DFT results

With DFT-r2SCAN, we obtain for InPdSc2 (P4/mmm, tetragonal) a bulk elastic modulus of 90 GPa.

With r²SCAN+rVV10, we obtain for BiTlNa (C2/m, monoclinic) a crystallographic density Dx of 8.15 g cm⁻³, an energy relative to the most stable decomposition products of 20 meV per atom, an E_coh of 2.25 eV atom⁻¹ and an electronic density of states at the Fermi level N(EF) of 0.12 per eV per atom.

Calculations on the (111) Ni3Si2 surface (Cmcm, orthorhombic) (nonmagnetic calculation) with DFT-r2SCAN yield a surface energy per unit area of 1.99 J/m2.

Calculations on HfScSb (I4/mmm, tetragonal) with r²SCAN+rVV10 yield a mean atomic volume of 22.4 Å³/atom.

Calculations on CdNaKP2O7 (P2_1/c, monoclinic) with DFT-r2SCAN yield a bulk elastic modulus of 25 GPa.

Calculations on Co4Fe3Si (I4/mmm, tetragonal) with DFT-PBEsol yield a formation enthalpy of -0.20 eV atom⁻¹.

Calculations on a V_O^0 center in Cu2YO4 (C2/c, monoclinic) with DFT-r2SCAN yield a ΔM_tot per vacancy of 0.00 Bohr magnetons.

With DFT-r2SCAN, we obtain for a Na_i center in Zn3HgO4 (Pmn2_1, orthorhombic) a volume change on inserting one Na atom of 9.0 Å3 and a change in the cell's net magnetic moment due to a single sodium interstitial of 0.00 Bohr magnetons.

Calculations on WAg2Se4 (I-42m, tetragonal) with r²SCAN+rVV10 yield a magnetic moment per atom of 0.00 Bohr magnetons per atom.

With DFT-HSE06, we obtain for Cu2B2TeS3 (C2, monoclinic) a calculated minimum direct energy gap of 2.10 eV and a calculated SOC-corrected band gap of 2.08 eV.

With DFT-r2SCAN, we obtain for the (100) GeSCl2 surface (Pnna, orthorhombic) a surface energy per unit area of 0.02 J/m2.

With DFT-r2SCAN, we obtain for La3AlGe (Pmc21) a mean atomic volume of 30.1 Å³/atom.

With DFT-r2SCAN, we obtain for CaSbO3 (R3) a shear modulus G of 44 GPa and a Young modulus of 112 GPa.

With DFT-r2SCAN, we obtain for α-AgSbS2 (C2/c, monoclinic) a shear modulus G of 11 GPa and a Young modulus of 29 GPa.

With r²SCAN+rVV10, we obtain for Ag2ZnSiSe4 (Pc) a formation enthalpy of -0.45 eV atom⁻¹.

Calculations on the (011) TaPd23Sr8O32 surface (Imm2, orthorhombic) with DFT-r2SCAN yield a surface energy per unit area of 1.43 J/m2.